Calculated properties

Crystal  Space group  System  Theory  Remark  Result
bare Co(0001) surface  -  surface Co atom (bonded to 9 Co, and to Cl and Mo of the adsorbate; 0.1 Å above the adsorbate-free surface's top heavy atom; one of 2 alike) beside the adsorbed product of the step MoCl3* → MoCl2* + Cl* (earlier: MoCl5 dissociates at its bond to Cl, then the fragment gives Cl to the face), adsorbate coverage of 1.19 per nm²  PBEsol ΔSCF on r2SCAN+rVV10 geometries  its lab check passed, but had no case like this; the product may have lower forms; about the mean of a spin-split line  core-level Co 2p3/2 binding-energy shift (relative to the substrate's own line) -0.16 eV
acetic acid adsorbed on fluorinated bixbyite Y2O3(111), with 9.3 F per nm²  -  coverage 0.52 per nm², reacted: split into C2H3O2 (on Y) and H (on O), 1 O-H bond opened  HSE06-D3//r2SCAN+rVV10  not checked against measurements; one of several forms of this termination; other products may be lower  reactive adsorption energy from the gas (negative if exothermic) -1.65 eV
polar Pca2_1 HfO2(001) slab between the Ti faces of two TiN(111) electrodes shorted together  -  8 cation planes thick, rock-salt TiN strained to fit the film, abrupt single-domain model, polarization counted from cubic fluorite, polarized from bottom to top, with one O moved from the film's outermost layer into the electrode at the bottom interface, one per 79 Å², neutral cell, planes counted from the interface that the polarization points away from  r2SCAN+rVV10  not checked against measurements; an electrode reconstructed; the defect may be spread over several sites  mean cation Bader charge in cation plane 7 2.64 e; mean cation Bader charge in cation plane 8 1.89 e
Ge  Fd-3m, No. 227  undissociated screw dislocation with interstitial O at its core,, Burgers vector 1/2⟨110⟩, line along ⟨110⟩, core structure: glide set, reconstructed with a double period, one defect per 16.1 Å of line  DFT-r2SCAN  this method missed its lab check in Si; the clean dislocation would itself be charged  binding energy to the dislocation (positive if they attract, charge 0) 1.28 eV
surface obtained by adding 21.2 H atoms per nm² to bare W(110)  -  recoil ejection of W from the surface, W given momentum along the outward surface normal, 10 W-W and 4 W-H bonds to the rest of the surface, Δz = 1.21 Å below the highest atom, 0.85 nm² cell, 0 K  DFT-r2SCAN  this method missed its lab check on differences between elements' cohesive energies; the free atom's calculated spin isn't the real one's  frozen-atom removal energy (to take neutral W far away with every atom frozen) 11.85 eV
SiH2CH3 adsorbed on Si-terminated CoSi2(111) precovered with 0.7 iPr-dad per nm²  -  1.49 nm² cell, iPr-dad: 1,4-diisopropyl-1,4-diazabutadiene  optB88-vdW//rev-vdW-DF2  the same calculation in rev-vdW-DF2 missed its lab check on clean surfaces; the clean surface's cell may differ in width  change in adsorption energy from the clean surface (positive if weaker) -0.08 eV
HfC  Fm-3m  cleavage on the (111) plane, cut between atomic planes 1.34 Å apart, with Hf outermost on one side and C on the other  DFT-r2SCAN  r2SCAN probably overstates the clean faces' magnetism  rigid separation energy (at a rigid opening of 0.15 Å) 0.250 J/m²; rigid separation energy (at a rigid opening of 0.3 Å) 0.903 J/m²; rigid separation energy (at a rigid opening of 0.45 Å) 1.823 J/m²; rigid separation energy (at a rigid opening of 0.6 Å) 2.890 J/m²; rigid separation energy (at a rigid opening of 0.68 Å) 3.484 J/m²; rigid separation energy (at a rigid opening of 0.8 Å) 4.366 J/m²
VSi2  P6222, No. 180  freestanding 0.95-nm-diameter nanowire oriented along the [0001] direction, 36 atoms per unit cell, composition V12Si24  DFT-r2SCAN  magnetic here, unlike the bulk, perhaps spuriously  largest atomic magnetic moment 2.23 μB; lowest atomic magnetic moment (negative if opposed to the largest) -1.72 μB; net sum of the atomic magnetic moments (per 36-atom cell) 2.29 μB
A-La2O3  -  (Ge_La–F_O) defect complex, charge +2, on the O site with 6 La at 2.73 Å, atom: O with 1 Ge at 1.78 Å and 3 La at 2.59 to 2.87 Å, 1.8 Å from the defect  HSE06 ΔSCF on r2SCAN geometries  such values missed their lab check  core-level O 1s binding-energy shift (relative to the same site in the perfect crystal) 1.45 eV; core-level O 1s binding-energy shift (relative to the mean over O's sites in the perfect crystal) 1.58 eV
isolated slab with 6 metal-atom layers built from bulk P42/nmc Hf0.5Zr0.5O2 in the (101) orientation  -  indexed on a 3.6 × 3.6 × 5.2 Å cell, Hf and Zr in alternate planes, bare, doped with 1 Si for Hf per 45 Å² cell, dopants in the outermost cation layer  one-shot HSE06 on r2SCAN+rVV10 orbitals and geometries  not checked against measurements; the doped film is only metastable; the k-mesh can miss a band edge  electron affinity (face near the dopants) 2.64 eV
amorphous form of In2O3  -  In atom (bonded to 5 O and 1 H; to 6 O without the defect; 1.92 Å from the defect) at an O vacancy holding one H (charge +1; as H on metal; the missing O was bonded to 4 In; nearest metals In at 2.0 Å, In at 2.1 Å, In at 2.2 Å, In at 2.9 Å and In at 3.5 Å)  HSE06 on r2SCAN geometries  such values missed their lab check, which had only other elements; a learned potential made the glass  quadrupole coupling C_Q of ¹¹⁵In -99 MHz
thermal ALD of CoAl on Al/Co-terminated CoAl(110) from Co(acac)3, then AlH3(N(CH3)3)  -  doses: 10 Pa for 2 s then 100 Pa for 10 s, with 5 s purges, acac: acetylacetonate  a mean-field microkinetic model on optB88-vdW//rev-vdW-DF2 (worse than guessing on published processes)  this model missed its lab check; the model has no sink for the precursor's carbon, so any that stays limits growth; the cycles deposit an excess of the co-reactant's metal, with solid Al2O3 favoured; the co-reactant alone keeps depositing its own metal  net Co growth per cycle (300 °C) 0.035 atoms/nm²
amorphous La2Hf2O7 network  -  reaction La-O + H2O → La-OH + H-O of one molecule with one La-O bond, at the bond site of the lowest-energy saddle point identified  rev-vdW-DF2 on r2SCAN+rVV10 geometries  barely checked against measurements; a learned potential made the glass; probably about 0.2 eV too low, to judge by coupled cluster on molecules; the search is unsure in glasses with a metal; the attacked bond doesn't fully break  activation barrier (from the molecule's lowest state beside the bond) 0.07 eV
O-vacancy defect near the interface between Al2O3 and Al0.25Ga0.75N(0001)  -  1.1 Å into the amorphous Al2O3 from interface 1, the Ga face, (0001), of Al0.25Ga0.75N against Al2O3, total charge +2, reaction: H in the O vacancy + H on a nearby anion → the vacancy + H2  HISS  one path at one site in one model; not checked against measurements  reverse barrier 0.22 eV
HfZrO4  Pc, No. 7  (F_O–Al_Zr) defect complex, polar orthorhombic phase, Hf and Zr in alternate (001) planes, charge -1, spin 1/2, on the O site with 1 Hf and 2 Zr at a mean 2.11 Å, about C1 symmetry, nucleus: Hf with 7 O at 2.05 to 2.28 Å, 3.29 Å from the atom with the most spin  PBEsol on HSE06 geometries  -  net spin on the atom (in its Voronoi cell) 0.113 electrons
monoclinic (P21/c) HfO2 with S on 6.25% of the anion sites  -  stress-free, Hf32O60S4 cell  DFT-PBEsol  not checked against measurements  calculated band gap (counting any defect levels) 2.49 eV
an N dangling bond (backed by two Si) near the interface of Si3N4 on GaN(1-100)  -  3.4 Å into the amorphous Si3N4 from interface 2  DFT-HSE06  one site in one model; this method missed its lab check  effective correlation energy U (charge 0) 0.22 eV
gas-phase dissociative ionization e⁻ + Ni(allyl)2 → Ni(allyl)⁺ + allyl + 2 e⁻  -  -  CCSD(T)//ωB97X-D3(BJ)  not checked against measurements; some of this molecule's thresholds have a large triples correction  thermochemical threshold energy at 0 K 10.26 eV
monoclinic HfO2  -  (La_Hf–Al_Hf) defect complex, charge state -2  DFT-r2SCAN  -  Bader charge of O (one atom 4.0 Å from the defect's centre) -1.35 e; Bader charge of O (one atom 4.3 Å from the defect's centre) -1.35 e
In-Ga-Zn oxide (amorphous, 1:3:6 metal atomic ratio)  -  O atom (bonded to 1 Ga and 3 Zn; 3.05 Å from the defect) at interstitial H (charge +1; as a hydroxyl; nearest metals Zn at 2.3 Å, Zn at 2.4 Å, Zn at 2.5 Å, Ga at 2.8 Å and Zn at 2.8 Å)  HSE06 on r2SCAN geometries  such values missed their lab check; a learned potential made the glass  quadrupole coupling C_Q of ¹⁷O 2.80 MHz
gas-phase ligand exchange TiCpCl3 + Zn(C2H5)2 → Ti(C2H5)CpCl2 + Zn(C2H5)Cl  -  -  PW6B95-D3(BJ) on a saddle from the learned potential OrbMol-v2  not checked against measurements; DFT didn't confirm this saddle  transition-state electronic energy relative to the separated reactants (singlet path) 11.6 kJ/mol
amorphous In-Zn oxide (In:Zn = 1:2)  -  O atom (bonded to 1 In and 3 Zn at 1.93 to 2.22 Å), defect-free, quenched sample 3  HSE06 on r2SCAN geometries  such values missed their lab check; a learned potential made the glass  quadrupole coupling C_Q of ¹⁷O -1.77 MHz
β-Ga2O3 (C2/m) with As on 1.67% of the Ga sites (6.3×10²⁰ cm⁻³)  -  periodic array of neutral dopants, site beside 6 O, at the undoped r2SCAN lattice, site symmetry m, no spin-orbit coupling  DFT-r2SCAN  not checked against measurements; another form is close in energy, and other methods may prefer it; one dopant per cell can't show mixed charge states  number of free carriers per dopant in the host's bands 0.00
F-43m GaP host with sulfur incorporated at 1.56% of the phosphorus lattice positions (3.9×10²⁰ cm⁻³)  -  periodically repeated neutral dopants, lattice constants fixed at the undoped r2SCAN values, no SOC  LAK on r2SCAN geometries  not checked against measurements; the sampled k-points may miss some valleys  Fermi level above the conduction band edge 0.129 eV
V_Ga near the Al2SiO5/(0001)-oriented GaN interface  -  6.1-Å depth in GaN relative to interface 1, (0001) (Ga-polar) GaN face adjoining Al2SiO5, bonded to 4 N atoms  TASK  one site in one model; the same calculation in HSE06 missed its lab check  effective correlation energy U (charge -1) 0.41 eV; effective correlation energy U (charge -2) 0.43 eV
gaseous SiMe2I2  -  name: diiododimethylsilane  binary-encounter-Bethe (BEB) theory on G0W0 levels//ωB97X-D3(BJ)  not checked against measurements  total electron-impact ionization cross section at 10 eV 0.192 Å²; total electron-impact ionization cross section at 12 eV 1.93 Å²; total electron-impact ionization cross section at 15 eV 5.18 Å²; total electron-impact ionization cross section at 20 eV 10.4 Å²; total electron-impact ionization cross section at 30 eV 16.7 Å²; total electron-impact ionization cross section at 50 eV 20.5 Å²
the reaction 5 Mo((CH3)3CN)2(N(CH3)2)2(g) + 3/2 Si2Cl6(g) → Mo5Si3(s) + 10 CH3C(CH2)CH3(g) + 10 CH3NCH2(g) + 11/2 H2(g) + 5 N2(g) + 9 HCl(g)  -  -  r2SCAN+rVV10//rev-vdW-DF2  this method missed its lab check, putting depositions too far uphill  electronic reaction energy 25.41 eV; reaction free energy with each gas at 1 bar (200 °C) -1.75 eV; reaction free energy with each gas at 1 bar (300 °C) -6.61 eV; reaction free energy with each gas at 1 bar (400 °C) -11.48 eV
Si atom adsorbed on Ru(0001) at a Si precoverage of 12.6 nm⁻²  -  A = 1.59 nm²  rev-vdW-DF2  the layer has a lower arrangement that the search missed; the search may have missed a lower arrangement of the layer  shortest bond from adsorbate Si to surface Si 2.35 Å; shortest bond from adsorbate Si to surface Ru 2.78 Å
amorphous Ga-Zn oxide (Ga:Zn = 1:1)  -  Ga atom (bonded to 4 O; 3.60 Å from the defect) at an O vacancy holding one H (charge +1; as H on metal; the missing O was bonded to 2 Ga and 1 Zn; nearest metals Ga at 1.8 Å, Zn at 2.0 Å, Ga at 3.1 Å, Ga at 3.5 Å and Zn at 3.6 Å)  HSE06 on r2SCAN geometries  such values missed their lab check; a learned potential made the glass  quadrupole coupling C_Q of ⁷¹Ga 27.2 MHz
In-Ga-Zn oxide (amorphous, 1:3:2 metal atomic ratio)  -  nearest metal to an H on metal at interstitial H (charge -1)  HSE06 on r2SCAN geometries  such values missed their lab check, which had only other elements; a learned potential made the glass; some sites include a lasting rearrangement of the glass; most sites probably have a lower form  size of the quadrupole coupling C_Q of ¹¹⁵In (mean over 5 sites where that is In) 255 MHz; size of the quadrupole coupling C_Q of ¹¹⁵In (lowest of 5 sites where that is In) 83 MHz; size of the quadrupole coupling C_Q of ¹¹⁵In (highest of 5 sites where that is In) 400 MHz; scatter (1σ) of the size of the quadrupole coupling C_Q of ¹¹⁵In (over 5 sites where that is In) 123 MHz
beta-Ga2O3  C2/m  Ca on Ga's site next to Zn on Ga's site, charge -1, spin 1/2, on the Ga site with 4 O at a mean 1.84 Å and the Ga site with 6 O at a mean 2.00 Å, about C1 symmetry, nucleus: Ga with 4 O at 1.83 to 1.87 Å, 3.43 Å from the atom with the most spin  r2SCAN on HSE06 geometries  -  quadrupole coupling eQVzz/h of ⁶⁹Ga -16.9 MHz; net spin on the atom (in its Voronoi cell) -0.001 electrons
wurtzite ZnO  P63mc  S on O's site next to S on O's site, charge +1, spin 1/2, about Cs symmetry  PBEsol on HSE06 geometries  this charge is never the stable one  net spin on all the O atoms 0.34 electrons; net spin on all the S atoms 0.48 electrons; net spin on all the Zn atoms 0.18 electrons